compound	symmetry	theory	conduction-band effective mass [m0]
Ca3Mn2W2O12	P1, No. 1	r2SCAN+U	1.00
C12H12O7	P-1, No. 2	r2SCAN+rVV10	7.30
TlSbF4	P2_1/c, No. 14	r2SCAN meta-GGA	1.10
cubic double perovskite barium gadolinium niobate	-	r2SCAN meta-GGA	0.70
BaPdIrO6	P312	r2SCAN meta-GGA	24.00
KLiPtCl6	P312	r2SCAN+rVV10	6.10
Sr2InTaO6	Fm-3m, No. 225	r2SCAN meta-GGA	3.20
C6H12N2S4	C2/m, No. 12	r2SCAN+rVV10	0.93
cubic boron nitride	-	r2SCAN meta-GGA	0.38
anglesite (lead sulphate)	Pnma, No. 62	r2SCAN meta-GGA	0.82
SrYbI4	P2/m, No. 10	r2SCAN+rVV10	0.56
YbH2 (ytterbium dihydride)	Pnma, No. 62	r2SCAN meta-GGA	0.76
CdSn2S2Br2	C2/m, No. 12	r2SCAN+rVV10	0.50
ordered ZnSe0.5S0.5	P3m1, No. 156	r2SCAN meta-GGA	0.18
RbCO2N5	Cc	r2SCAN meta-GGA	17.00
Fr2KMoF6	Fm-3m, No. 225	r2SCAN+U	0.41